tetragonal NiPd$_{2}$Fe (#123), -1% biaxial strain in the (001) plane / optB88-vdW+SOC / total magnetic moment per atom 1.1 μ_B/atom
trigonal SnV$_{2}$S$_{5}$Te (#156) / r2SCAN+D3(BJ) / total magnetic moment per atom 0.2 μ_B/atom
orthorhombic TiMnFePt (#47) / r2SCAN-L / total magnetic moment per atom 1.2 μ_B/atom
trigonal Fe$_{7}$RhNi$_{2}$ (#156) / v2-sregTM (remark: doubtful) / total magnetic moment per atom 0.6 μ_B/atom